{"formula": "alpha-Al2O3", "sg": "R-3c", "case": "La on Al's site next to a vacancy of O, net spin 0 μB at charge 0 and 1 μB at charge -1", "xc": "hybrid DFT (HSE06)", "remark": "such values missed their lab check", "relaxation energy (charge 0, from the geometry of charge -1) [eV]": 1.27, "Huang Rhys factor (charge 0, from the geometry of charge -1)": 27, "effective phonon energy (charge 0, along the 0/-1 configuration coordinate) [meV]": 38, "relaxation energy (charge -1, from the geometry of charge 0) [eV]": 1.29, "Huang Rhys factor (charge -1, from the geometry of charge 0)": 27, "effective phonon energy (charge -1, along the 0/-1 configuration coordinate) [meV]": 39}
{"formula": "4H-silicon carbide", "sg": "P63mc, #186", "case": "P-vacancy pair (P_C–Vac_C), on the quasi-cubic site of C and the quasi-cubic site of C, net spin 0 μB at charge +3 and 1 μB at charge +2", "xc": "HISS", "remark": "the pair isn't bound at some charges; such values missed their lab check", "relaxation energy (charge +3, from the geometry of charge +2) [eV]": 0.66, "Huang Rhys factor (charge +3, from the geometry of charge +2)": 15, "effective phonon energy (charge +3, along the +3/+2 configuration coordinate) [meV]": 40, "relaxation energy (charge +2, from the geometry of charge +3) [eV]": 0.60, "Huang Rhys factor (charge +2, from the geometry of charge +3)": 14, "effective phonon energy (charge +2, along the +3/+2 configuration coordinate) [meV]": 40}
{"formula": "diamond cubic silicon", "sg": "Fd-3m, #227", "case": "Sb-Te pair (Sb_Si–Te_Si), net spin 1 μB at charge +2 and 0 μB at charge +1", "xc": "DFT (r2SCAN)", "remark": "it has rearranged away from the named sites; the pair isn't bound at some charges; from an extrapolated curve; such values missed their lab check", "relaxation energy (charge +2, from the geometry of charge +1) [eV]": 0.48}
{"formula": "low quartz (silicon dioxide)", "case": "As-Zr pair (As_Si–Zr_Si), net spin 0 μB at charge +1 and 1 μB at charge 0", "xc": "DD-r²SCAN", "remark": "one charge is never the lowest (negative U); such values missed their lab check", "relaxation energy (charge +1, from the geometry of charge 0) [eV]": 3.43, "relaxation energy (charge 0, from the geometry of charge +1) [eV]": 3.11}
{"formula": "monoclinic HfO2", "sg": "P21/c", "case": "Lu on Hf's site next to a vacancy of O, on the O site with 3 Hf neighbours at a mean 2.08 Å, net spin 0 μB at charge -1 and 1 μB at charge -2", "xc": "HISS", "remark": "the pair isn't bound at some charges; such values missed their lab check", "relaxation energy (charge -1, from the geometry of charge -2) [eV]": 0.89, "Huang Rhys factor (charge -1, from the geometry of charge -2)": 21, "effective phonon energy (charge -1, along the -1/-2 configuration coordinate) [meV]": 34, "effective phonon energy (charge -2, along the -1/-2 configuration coordinate) [meV]": 32}
{"formula": "wurtzite aluminum nitride", "case": "Sb atom occupying a N lattice site (Sb_N), net spin 1 μB at charge +5 and 0 μB at charge +4, in a metastable form at charge +4", "xc": "HISS", "remark": "one charge is never the lowest (negative U); the spin is unsure; an unsure charge correction; such values missed their lab check", "relaxation energy (charge +5, from the geometry of charge +4) [eV]": 1.32, "relaxation energy (charge +4, from the geometry of charge +5) [eV]": 1.35}
{"formula": "cubic gallium(III) arsenide", "case": "Ga-H pair (Ga_As–H_i), net spin 1 μB at charge 0 and 0 μB at charge -1", "xc": "HISS", "remark": "such values missed their lab check", "relaxation energy (charge 0, from the geometry of charge -1) [eV]": 0.24, "Huang Rhys factor (charge 0, from the geometry of charge -1)": 13, "effective phonon energy (charge 0, along the 0/-1 configuration coordinate) [meV]": 18, "relaxation energy (charge -1, from the geometry of charge 0) [eV]": 0.32, "Huang Rhys factor (charge -1, from the geometry of charge 0)": 14, "effective phonon energy (charge -1, along the 0/-1 configuration coordinate) [meV]": 23}